Calculations on Hf2O (P-3m1) with hybrid DFT (HSE06) yield a DOS near E$_{F}$ (about ±0.2 eV) of 0.182 states/eV per atom and a mean Fermi speed of 8.106 10⁵ m/s. Calculations on ordered Ba$_{0.5}$Sr$_{0.5}$LaF$_{5}$ (C2, monoclinic) with DFT (PBEsol) yield a frequency of the highest optical mode at Γ in the computed cell of 421.5 cm^-1.